Simulation summary

When tetragonal Ni6TlAlN2 (#123) (+2.25% biaxial strain parallel to (001)) is calculated with DFT (PBE), the mean density of states in a window of roughly ±0.2 eV centred on E_F is 0.665 states/eV per atom, the E_strained − E_unstrained is 8.959 meV atom⁻¹ and the average in-plane stress (σ_xx + σ_yy)/2 (tensile > 0) is 5.456 GPa.
When orthorhombic SnCdO2 (#38) is calculated with PBE+D3(BJ), the mean density of states in a window of roughly ±0.2 eV centred on E_F is 0.063 states/eV per atom.
When hcp Ag (#194) is calculated with AM05, the mean density of states in a window of roughly ±0.2 eV centred on E_F is 0.294 states/eV per atom.
When Ag4Rh2HgSi (R3m) is calculated with optB88-vdW, the mean density of states in a window of roughly ±0.2 eV centred on E_F is 0.528 states/eV per atom.
We ran DFT (PBE) on VNbO4 (Cmmm) and found that its mean density of states in a window of roughly ±0.2 eV centred on E_F is 0.593 states/eV per atom, its largest on-site spin moment is 1.598 μB and its relative energy vs. the Pc polymorph is 18.38 meV atom⁻¹.
When tetragonal Sn2PbSi (#115) (lattice parameters set to Sn2GeSi values) is calculated with PW91 (remark: doubtful), the mean density of states in a window of roughly ±0.2 eV centred on E_F is 0.081 states/eV per atom.
We ran DFT (PBE) on BiNb2SbS4 (P-3m1) (+1% biaxial strain in the (0001) plane, other dimensions held) (remark: doubtful) and found that its mean density of states in a window of roughly ±0.2 eV centred on E_F is 0.232 states/eV per atom.
We ran DFT (PBE) on orthorhombic CoNiCu2 (#25) (ε_[001] = +1.5%, uniaxial) and found that its mean density of states in a window of roughly ±0.2 eV centred on E_F is 0.998 states/eV per atom, its average Fermi velocity is 2.591 10⁵ m/s, its spin polarisation in the vicinity of the Fermi level is -61.29 %, its largest on-site spin moment is 1.672 μB, its E_strained − E_unstrained is 1.514 meV atom⁻¹ and its uniaxial stress σ (positive in tension) is 3.148 GPa.